With DFT-HSE06, we obtain for Ba3SrN4Cl2 in P1 a ΔE$_{mix}$ vs. C2/c Sr$_2$N$_2$Cl and C2/c Ba$_2$N$_2$Cl of 7.108 meV atom⁻¹.